Simulation summary

1. AlN(0001)-2x2 (clean, with Al adatoms), reaction NH3(g) → NH2* + H* (dissociative adsorption; NH2 goes to the Al rest atom and H to the Al adatom) at an adatom and the nearest rest atom (bare Al and bare Al), periodic cell with a 1.00 nm² cross section: r2SCAN+rVV10 new N-Al bond length in the product 1.81 angstrom, new H-Al bond length in the product 1.76 angstrom